crystal; system; method; remark; initial-state O 1s binding-energy shift (relative to its element's mean in the defect-free film) [eV]; initial-state O 1s binding-energy shift (relative to the same atom without the defect) [eV]
amorphous InGaZnO4 (cooled at 270 K/ps); "O atom (bonded to 1 In and 2 Ga; 2.92 Å from the defect) at an O vacancy holding one H (charge +1; as H on metal; the missing O was bonded to 2 In and 2 Ga; nearest metals Ga at 1.8 Å, In at 2.1 Å, Ga at 2.3 Å, In at 2.5 Å and In at 3.6 Å)"; r²SCAN; "not checked against measurements; a learned potential made the glass; without the cell's charged background, about 0.2 eV higher per unit of positive charge; with the core hole its sign may differ"; 0.48; 0.10